First-principles data

Janus SnSSe (space group P3m1), sheet, 1L / PET-OMat-S+D3(BJ) (machine-learned potential) / ΔE_f -0.36 eV atom⁻¹
C40 niobium disilicide (space group P6422) / PET-OMAD-S (machine-learned potential) / ΔE_f -0.66 eV atom⁻¹; vs experiment: formation enthalpy -138.1 kJ/mol (hexagonal, 298 K)